Computed values

ruthenium(III) oxide [C2/m], at the lattice parameters of V₂O₃ | PBEsol+DMFT | max. long-lived d moment (PM state): 0.225 Bohr magnetons | maximum short-time (τ = 0) d-shell moment: 1.435 Bohr magnetons | mass enhancement m*/m: 1.288